Q: What does LAK on r2SCAN geometries give for an O atom (bonded to 1 In, 1 Ga and 1 Zn; 2.93 Å from the defect) at an O vacancy with one H 2.4 Å away (charge -1; as H on metal; the missing O was bonded to 1 In, 1 Ga and 2 Zn; the metals nearest to the vacant site are Zn at 1.5 Å, Zn at 1.6 Å, In at 2.0 Å, Ga at 3.0 Å and Ga at 3.6 Å) in amorphous indium gallium zinc oxide with an atomic ratio of In:Ga:Zn = 1:1:2 (remark: such values missed their lab check; a learned potential made the glass; it may ionize in a larger cell; metals trap two of the electrons, and in HSE06 such forms are almost never as stable as charge +1; includes a lasting rearrangement of the glass)?
A: The ¹⁷O quadrupole coupling C_Q (eQV_zz/h) is 3.86 MHz.